{"formula": "Ge(110), with one H on each top Ge atom", "case": "etch step (*Ge)(*GeH)2Ge(OCH3) + H2O(g) → (*Ge)(*GeH)Ge(OCH3)(OH) + *GeH2 (H2O breaking the Ge-Ge chain bond), 1.36 nm² cell", "xc": "HSE06-D3(BJ)//r²SCAN+rVV10", "remark": "its k-points omit Γ, so the gap may be too wide", "theoretical band gap of the thin slab before the reaction step, including surface states [eV]": 2.48, "slab HOMO energy vs. vacuum before the reaction step [eV]": -5.02, "E_LUMO (slab, before reaction, vs. vacuum) [eV]": -2.53, "theoretical Eg of the thin slab at the TS, surface states included [eV]": 2.34, "theoretical bandgap of the thin slab with surface states in the adsorbed-product configuration [eV]": 2.42}
{"formula": "amorphous SiO2 surface with 1.4 free OH/nm²", "case": "etch step (*O)3SiF + HF(g) + NH3(g) → (*O)2SiF2 + *OH + NH3(g) (HF breaking the Si-O back bond, with NH3 as the proton's relay), at the Si that starts bonded to F at 1.58, O at 1.62, O at 1.64 and O at 1.66 Å, whose 1.66 Å bond breaks, 1.45 nm² cell", "xc": "HSE06-D3(BJ)//r²SCAN+rVV10", "remark": "one patch of a glass that a learned potential made; one site of one small amorphous model; other bonds change too; the surface is metastable, as it has a lower form", "theoretical thin-slab E_gap incl. surface states after reaction and desorption of any volatile product [eV]": 6.85, "top of the slab's occupied states relative to vacuum at the end of the step, with any evolved gas removed [eV]": -8.60, "lowest unoccupied orbital energy ε_LUMO of the slab relative to E_vac (post-step, any volatile product removed) [eV]": -1.75}
{"formula": "H/Si0.5Ge0.5(100)-(2×1) at a coverage of one H on each dimer atom", "case": "etch step (*Si)Si(OH)3 + H2O(g) → *SiH + Si(OH)4(g) (H2O breaking the last Si-Si back bond; once the site has reacted with 2 H2O), at the Si that starts bonded to O at 1.63, O at 1.64, O at 1.64 and Si at 2.35 Å, whose 2.35 Å bond breaks, 1.22 nm² cell", "xc": "r²SCAN+rVV10", "remark": "its k-points omit Γ, so the gap may be too wide; may include the relief of strain in an etched pit; one random arrangement of the alloy", "theoretical thin-slab E_gap incl. surface states after reaction and desorption of any volatile product [eV]": 1.82}
{"formula": "Si(100)-(2×1), with one H on each dimer atom", "case": "reaction Si-H* + TaF5 → Si-TaF4* + HF (ligand exchange on a hydrogen-ended surface), 1.18 nm² cell", "xc": "HSE06-D3(BJ)//r²SCAN+rVV10", "remark": "its k-points omit Γ, so the gap may be too wide", "theoretical thin-slab band gap including surface states before the reaction [eV]": 2.12, "slab HOMO energy vs. vacuum before reaction [eV]": -5.50, "pre-reaction slab LUMO (vs. vacuum) [eV]": -3.38, "theoretical thin-slab Eg at the TS including surface states [eV]": 2.09, "theoretical E_gap (thin slab, incl. surface states, after reaction, any gas product removed) [eV]": 2.11, "top of the slab's occupied states referenced to vacuum after the step once any gaseous product has left [eV]": -5.69}
{"formula": "β-Si3N4(0001) with 6.0 NH2 and 6.0 NH per nm²", "case": "etch step (*N)SiF3 + HCl(g) + NH3(g) → *NH + NH3(g) + SiClF3(g) (HCl breaking the last Si-N back bond, with NH3 as the proton's relay; once the site has reacted with 2 HF), 1.50 nm² cell", "xc": "HSE06-D3(BJ)//r²SCAN+rVV10", "theoretical band gap of the thin slab before the reaction step, including surface states [eV]": 4.48, "slab HOMO energy vs. vacuum before the reaction step [eV]": -5.32, "E_LUMO (slab, before reaction, vs. vacuum) [eV]": -0.84, "theoretical thin-slab E_gap incl. surface states after reaction and desorption of any volatile product [eV]": 4.16, "top of the slab's occupied states relative to vacuum at the end of the step, with any evolved gas removed [eV]": -4.89, "lowest unoccupied orbital energy ε_LUMO of the slab relative to E_vac (post-step, any volatile product removed) [eV]": -0.73}
{"formula": "monoclinic HfO2(-111) bearing 2.3 terminal OH and 2.3 bridging OH per nm² (hydroxylated)", "case": "reaction O-H* + O-Si(SiCl3)Cl2* → (O)2Si(SiCl3)Cl* + HCl (later ligand exchange; following O-H* + Si2Cl6 → O-Si(SiCl3)Cl2* + HCl; the grafted Si is bonded to one OH of the surface; SiCl3 = trichlorosilyl), 1.31 nm² cell", "xc": "HSE06-D3(BJ)//r²SCAN+rVV10", "remark": "a surface group had already gained or lost an atom, unlike in the equation; the saddle covers only part of the step; the starting fragment isn't quite the equation's", "theoretical thin-slab Eg at the TS including surface states [eV]": 5.27}